crystal, symmetry, method, result
ordered BiAl0.5Ga0.5O3, R3, SevenNet-l3i5+D3(BJ) (machine-learned potential), shear modulus (Hill average) 68.32 GPa; Young's modulus (Hill average) 174.9 GPa; highest zone-centre vibration of the computed cell 701.4 cm⁻¹; energy of mixing from BiGaO3 and BiAlO3 in the R3c structure 6.247 meV/atom; Poisson's ratio (Hill average) 0.280; longitudinal speed of sound in a polycrystal 5.043 km/s
Ti2Al2CN, Imm2, PET-MAD-S 1.6 (machine-learned potential), shear modulus (Hill average) 109.0 GPa; Young's modulus (Hill average) 268.8 GPa